Computed values

crystal, case, theory, remark, result
O interstitial near the amorphous HfO2/amorphous In3GaZn2O8 interface, "charge-dependent bonding (+2: 3 Hf + 1 O, -2: 3 Hf), 2.8 Å within a-HfO2 from interface 1", HISS, one site in one model; a metastable level in HSE06; the glass itself may hold the carrier; the defect moves or rebonds away from this site; a charge may be bound only by the small cell; the same calculation in HSE06 missed its lab check, (+2/+1) charge transition level above the a-In3GaZn2O8 VBM 0.27 eV
V_O defect in the interface region of a-Al2O3 on a-In3GaZn2O8, "3.2 Å from interface 2 in a-Al2O3, coordinated by 3 Al", TASK, one site in one model; one charge is only metastable; the same calculation in HSE06 missed its lab check, (+1/0) charge transition level above the a-In3GaZn2O8 VBM 2.31 eV